r2SCAN+rVV10 run on OH-terminated monoclinic HfO2(001) (7.6 bridging OH nm⁻²), band of the Mo-Cl stretch of Cl bonded to Mo (one mode per cell) at the reacting site before the step O-H* + O-MoO2Cl* → (O)2MoO2* + HCl (earlier: MoO2Cl2 binds at O-H and loses Cl as HCl), 1.1 nm² per periodic cell (remark: such values missed their lab check in r2SCAN+rVV10; less sure, as it couples to atoms that were held) finished: band position (harmonic approximation) = 319 1/cm, harmonic freq. (deuterated, H → D) = 318 1/cm